First-principles data

r²SCAN predicts that In4GaAlN6 (Cm) (-2.4% uniaxial strain along [100]) has a longest Ga–X distance (X = first-shell neighbor) of 1.967 Å and an average transverse strain of 0.717 %.
r²SCAN gives InBiGaAlSb4 (Aem2) (-1% biaxial strain in the (100) plane) a longest Ga–X distance (X = first-shell neighbor) of 2.699 Å and an out-of-plane strain normal to (100) of 1.139 %.
PBE+D3(BJ) gives GaB$_{5}$N$_{4}$P$_{2}$ (Cm, no. 8) (at 0.5 GPa) a longest Ga–X distance (X = first-shell neighbor) of 1.891 Å and a relative volume change of -2.404 %.
GGA-PBEsol gives Al$_{4}$GaP$_{5}$ (Imm2, no. 44) (at 1 GPa) a longest Ga–X distance (X = first-shell neighbor) of 2.354 Å and a relative volume change of -1.119 %.
GGA-PBEsol gives GaSbSeTe$_{2}$ (Imm2, no. 44) (+1.5% uniaxial strain along [001]) a longest Ga–X distance (X = first-shell neighbor) of 2.998 Å and an average transverse strain of -0.465 %.
GGA-PBEsol gives Ga$_{3}$InO$_{6}$ (Cm, no. 8) (-2.4% biaxial strain in the (100) plane) a longest Ga–X distance (X = first-shell neighbor) of 2.088 Å and an out-of-plane strain normal to (100) of -0.012 %.
GGA-PBEsol gives AlGaScY$_{2}$N$_{5}$ (Cm, no. 8) (-1.5% uniaxial strain along [100]) a longest Ga–X distance (X = first-shell neighbor) of 2.199 Å and an average transverse strain of 0.387 %.
GGA-PBE predicts that GaIn$_{3}$N$_{4}$ (Pm, no. 6) (+1% biaxial strain in the (001) plane) has a longest Ga–X distance (X = first-shell neighbor) of 2.072 Å and an out-of-plane strain normal to (001) of -0.799 %.